First-principles data

GGA-PBE gives Au4PbBi (F-43m) a formation energy per atom of -0.07 eV/atom.

PET-OMat-S (machine-learned potential) gives PtPdNiSi (Pmc21) a formation energy per atom of -0.36 eV/atom.